scheelite calcium wolframate, (0 0 1) slab, sites: 1 by the study of adsorption in the RPA (on RPBE's orbitals and r2SCAN's structures) → adsorption energy ΔE_ads of F at the random-phase approximation (RPA) level 1.87 eV